Simulation summary

In the lab, FeSb2 (Pnnm) shows a density of 8.27 g/cm³ (seinajokite, marcasite type). FeSb₂ (space group Pnnm, No. 58) was studied in r2SCAN+rVV10, where its density equals 8.04 g/cm³, its energy above competing phases equals 58 meV/atom, its cohesive energy equals 3.45 eV/atom and its states at Fermi level equals 0.38 per eV per atom.